First-principles data

With HSE06, we obtain for a cobalt-for-nickel substitution (Co_{Ni}) in NiRh2S4 (space group I41/amd) (1-in-4 replacement) a density of states N(E) averaged over approximately E_F ± 0.4 eV of 0.391 states/eV per atom.